At the hybrid DFT (HSE06) level, S on Si's site near the interface of SiO2 on Si(001) (model 3) (at a depth of 3.7 Å in the Si from interface 1) (remark: one site in one model; one charge is only metastable; this method missed its lab check) shows a transition level above valence band of Si (+2/+1) of -0.11 eV.